DFT results

Q: What does MVS give for ordered In$_{0.6}$Al$_{0.4}$As in Imm2?
A: The conduction-band effective mass is 0.13 m₀.

Task: estimate the r²SCAN result for In$_{2}$Ga$_{2}$P$_{3}$Sb in Cmm2.
Answer: conduction-band effective mass 0.07 m₀